Calculated properties

LAK on r²SCAN geometries predicts that an H atom (neighbours Zn at 1.63 Å (which has 3 O), Ga at 1.83 Å (4 O); nearest O at 2.42 and 2.43 Å) at an O vacancy holding one H (charge 0; as H on metal; the missing O was bonded to 2 Ga and 2 Zn; nearest metals Zn at 1.4 Å, Ga at 1.9 Å, Ga at 2.3 Å, Zn at 2.6 Å and Zn at 3.0 Å) in amorphous In-Ga-Zn oxide (In:Ga:Zn = 1:1:4) (remark: not checked against measurements; a learned potential made the glass; this form is never the stable one in HSE06) has an isotropic ¹H hyperfine coupling of 113 MHz, a principal ¹H hyperfine value (smallest in size) of 110 MHz, a principal ¹H hyperfine value (middle in size) of 112 MHz and a principal ¹H hyperfine value (largest in size) of 117 MHz. r²SCAN+rVV10 predicts that an isolated slab with 2 metal-atom layers built from bulk P21/c HfO2 in the (001) orientation (adsorbate-free) (remark: not checked against measurements; it may have no barrier to the lower form; only metastable) has a surface stress along the cell's 5.09 Å edge (positive if tensile) of 2.33 N/m, a surface stress perpendicular to the cell's 5.09 Å edge (positive if tensile) of 1.54 N/m and a magnitude of the shear surface stress along the cell's 5.09 Å edge of 1.50 N/m. LDA gives polar orthorhombic (Pca21) ZrO2 with Mg on 3.12% of the cation sites and Mo on 3.12% of the cation sites (stress-free, one quasi-random Zr30MgMoO64 cell) (remark: not checked against measurements) a Hill bulk modulus of 213 GPa and a Hill shear modulus of 105 GPa. PBE0-D3(BJ)//ωB97X-D3(BJ) predicts that dissociative electron capture by GeH2(OH) in the gas phase giving GeH2 + OH⁻ (remark: not checked against measurements) has a thermochemical threshold energy at 0 K of 1.59 eV. LAK on r²SCAN geometries gives the metal with the most spin at an O vacancy holding one H (charge 0; with one electron trapped on metals) in amorphous phase of InGaZnO4 (270 K/ps quench) (remark: not checked against measurements; a learned potential made the glass; the isotropic part lacks core polarization; such forms are almost never the stable ones; some sites may ionize in a larger cell; some sites aren't minima in HSE06) an isotropic ¹¹⁵In hyperfine coupling (mean over 8 sites where that is In) of 5388 MHz, an isotropic ¹¹⁵In hyperfine coupling (lowest of 8 sites where that is In) of 3195 MHz, an isotropic ¹¹⁵In hyperfine coupling (highest of 8 sites where that is In) of 7379 MHz, a scatter (1σ) of the isotropic ¹¹⁵In hyperfine coupling (over 8 sites where that is In) of 1380 MHz, an isotropic ¹¹⁵In hyperfine coupling (mean over the 3 sites where it's bonded to 3 O) of 5351 MHz and an isotropic ¹¹⁵In hyperfine coupling (mean over the 3 sites where it's bonded to 4 O) of 6512 MHz. r²SCAN on r²SCAN+rVV10 geometries gives a surface Si atom (bonded to 3 Si and 4 Ti, and to C of the adsorbate; 0.1 Å above the adsorbate-free surface's top heavy atom) beside intact adsorbed pyrrole on bare C54-phase TiSi2(001) (at a coverage of 0.64/nm²) (remark: the thin slab distorts; the surface is metastable, as it has a lower form) a Bader charge of Si (ground state) of 0.08 e and a Bader charge of Si (with the core hole, counting its charge) of -0.65 e. r²SCAN+rVV10 predicts that a single W adatom on W(110) with Bi in a quarter of its top layer (remark: not checked against measurements; the adatom is metastable, as it's lower once it enters or rearranges the surface; it may sink or react before it hops; the added element's arrangement is assumed) has a barrier for exchange with a surface atom of 0.706 eV. r²SCAN+rVV10 gives the reaction SiHCl3(g) → SiCl3* + H* (dissociative adsorption) at two neighbouring atoms of a step's edge (bare Si and bare Si) on otherwise H-covered 4H-SiC(000-1) with bilayer steps (2.62 nm² cell) (remark: a structure isn't fully relaxed; its electronic state is in doubt) a zero-point correction to the activation barrier (from the adsorbed state) of -0.08 eV, a zero-point correction to the transition-state energy (relative to the separated reactants) of -0.08 eV, a zero-point correction to the adsorption energy before reaction of 0.00 eV and a zero-point correction to the reaction energy (from the separated reactants to the product) of 0.05 eV. rev-vdW-DF2 predicts that the band of the torsion of CH3 bonded to Si (mixed with the motion of the slab's own bonds; 2 modes per cell) at the reacting site after the step O-H* + SiMe3(NMe2) → O-SiMe3* + HNMe2 on hydroxylated MgO(111), with 13.1 bridging OH per nm² (slab model with a cell area of 0.9 nm²) (remark: not checked against measurements; the product may have lower forms; less sure, as it couples to atoms that were held) has an infrared intensity (per cell, field normal to the surface) of 0.0 km/mol. HSE06 predicts that YB4 (P4/mbm) (r²SCAN geometry) has a ballistic conductance per area (across the (001) plane) of 0.314 ×10¹⁵ S/m², a ballistic conductance per area (across the (100) plane) of 0.196 ×10¹⁵ S/m², a ballistic conductance per area (across the (110) plane) of 0.191 ×10¹⁵ S/m², a ballistic conductance per area (across the (101) plane) of 0.285 ×10¹⁵ S/m² and a ballistic conductance per area (across the (111) plane) of 0.266 ×10¹⁵ S/m². HSE06 (relaxed in HSE06) gives a-InGaZnO (In:Ga:Zn = 10:1:1) with one O atom replaced by Cl (mean value over the sites) (remark: a learned potential made the glass; not checked against measurements; some sites trap no further electrons; some of its traps are shallow in r2SCAN, and may ionise in a larger cell) a transition level below conduction band (+1/-1) of -0.81 eV. r²SCAN gives a Ga atom (neighbours O at 1.87, 1.92 and 2.02 Å; H at 1.55 Å; nearest metal Zn at 2.82 Å; 1.55 Å from the defect) at an O vacancy holding one H (charge +1; as H on metal; the missing O was bonded to 2 Ga and 1 Zn; nearest metals Ga at 1.7 Å, Zn at 2.9 Å, Ga at 3.0 Å, Zn at 3.4 Å and Zn at 3.4 Å) in amorphous Ga-Zn oxide (Ga:Zn = 1:2) (remark: such values missed their lab check; a learned potential made the glass) a quadrupole coupling C_Q of ⁷¹Ga of -35.1 MHz and a field-gradient asymmetry η of 0.63. rev-vdW-DF2 gives P incorporated at one Si lattice site in the surface plane of NiSi(010) with mixed Ni–Si termination (axis convention b < a < c) (remark: run without spin, though it may be magnetic) a height of P above the clean surface's top atoms of 0.08 Å, a displacement of P from the lattice site of 0.09 Å, a distance from P to the nearest Ni of 2.21 Å, a distance from P to the nearest Si of 2.63 Å, a Bader charge of P of -0.26 e and a largest displacement of a host atom of 0.07 Å. r²SCAN + Landauer transport gives the Al-terminated θ-CuAl2(110) / about 10 Å of melt-quenched TaN / Al-terminated θ-CuAl2(110) junction (mean over 3 small models, layers listed bottom up, close-packed rows aligned) (remark: this method missed its lab check on sharp joins of pure metals; a learned potential made the glass) a specific resistance of 5.27 fΩ m². r²SCAN gives WC (P-6m2) (WC-type, (0001)[1-100] shear, other stress components relaxed) a volume change (at 15.6% shear strain) of 1.8 %, a volume change (at 17.5% shear strain) of 2.3 % and a volume change (at 21% shear strain) of 3.3 %. HSE06 + Boltzmann transport with a constant mean free path gives rhodplumsite (Rh3Pb2S2) (r²SCAN geometry) (remark: the same calculation in r2SCAN missed its lab check) an apparent carrier density from the size of the mean Hall coefficient at 295 K of 3.02 ×10²² cm⁻³ and a Hall mobility at 295 K per nm of mean free path of 0.818 cm²/(V s). rev-vdW-DF2 predicts that Sb_5 supported on CH3-passivated Si(111), every top-layer Si atom capped by a single CH3 (unreacted with the surface) (remark: the same calculation in r2SCAN+rVV10 missed its lab check) has an energy of the heaped or upright form less the flat-lying form of -0.67 eV. transition-state theory on r²SCAN+rVV10 (no better than guessing on published processes) gives the initial uptake of dicarbonyl(methylcyclopentadienyl)(nitrosyl)molybdenum with no inhibitor on pristine Pt(111) compared to a-SiO2 with a surface OH density of 4.1 per nm² (under 10 Pa of precursor) (remark: this method missed its lab check on sticking probabilities; first steps on ideal surfaces, not a film's selectivity; one patch of a glass that a learned potential made; the slab has a lower form; this approach missed its lab check on selectivity; uptake on Pt(111) may be too high) a log10 of the uptake rate on Pt(111) over that on SiO2 (150 °C) of 13.4, a log10 of the uptake rate on Pt(111) over that on SiO2 (250 °C) of 11.8 and a log10 of the uptake rate on Pt(111) over that on SiO2 (350 °C) of 10.7. r²SCAN ΔSCF on r²SCAN+rVV10 geometries predicts that a C atom (in C4H9S; bonded to 3 H and C) of reacted BuSH (split into C4H9S (on Rh) and H (on Rh)) on bare Rh(111) slab (at a coverage of 1.01/nm²) (remark: its lab check passed, but had no case like this; other products may be lower) has a core-level C 1s binding energy (from the Fermi level, calibrated to one measured line) of 284.46 eV. r²SCAN on r²SCAN+rVV10 geometries gives a free-standing (111) film of 5 cation layers cut from monoclinic (P21/c) Hf0.5Zr0.5O2 (Hf and Zr in alternate planes, at -3% biaxial strain, bare) (remark: not checked against measurements) a surface energy (mean of both faces, relative to the equally strained crystal) of 1.29 J/m2, an energy relative to the bulk monoclinic (P21/c) phase without strain of 453.1 meV per cation, an energy of the equally strained crystal that it was cut from relative to the bulk monoclinic (P21/c) phase without strain of 82.5 meV per cation and a magnitude of the difference between its faces' vacuum levels of 0.04 eV. HSE06 gives an O vacancy near the interface of Al2O3 on Al0.25Ga0.75N(0001) (2.9 Å into the amorphous Al2O3 from interface 2, the N face, (000-1), of Al0.25Ga0.75N against Al2O3, at a site bonded to 3 Al) (remark: one site in one model; includes a wider rearrangement of the stack; a lower structure may be missing; this method missed its lab check; includes rebonding) a mass-weighted displacement ΔQ between the charge states (+2/0) of 17.5 amu^½ Å. r²SCAN gives an O atom (bonded to 2 In and 2 Zn; 3.94 Å from the defect) at interstitial H (charge +1; as a hydroxyl; nearest metals In at 2.6 Å, In at 2.6 Å, In at 2.7 Å, In at 2.8 Å and Zn at 3.5 Å) in a-In–Ga–Zn–O with cation ratio In:Ga:Zn = 5:1:6 (remark: not checked against measurements; a learned potential made the glass; includes a lasting rearrangement of the glass; without the cell's charged background, about 0.2 eV higher per unit of positive charge; with the core hole its sign may differ) an initial-state O 1s binding-energy shift (relative to its element's mean in the defect-free film) of -0.11 eV and an initial-state O 1s binding-energy shift (relative to the same atom without the defect) of 0.11 eV. scalar-relativistic ωB97M-V predicts that a pair of neutral Rh and Ta atoms in vacuum (lowest electronic state found, relative to the separated-atom limit) (remark: not checked against measurements; lacks spin-orbit coupling, which matters here) has an interaction energy (1.1 Å apart) of 131.7 eV, an interaction energy (1.2 Å apart) of 78.53 eV, an interaction energy (1.3 Å apart) of 45.67 eV, an interaction energy (1.4 Å apart) of 25.30 eV, an interaction energy (1.5 Å apart) of 12.81 eV and an interaction energy (1.6 Å apart) of 5.285 eV. HSE06 on r²SCAN geometries gives an In atom (bonded to 5 O at 2.07 to 2.23 Å) in amorphous In-Ga-Zn oxide (In:Ga:Zn = 2:1:3) (defect-free, quenched sample 2) (remark: such values missed their lab check, which had only other elements; a learned potential made the glass) a quadrupole coupling C_Q of ¹¹⁵In of 381 MHz.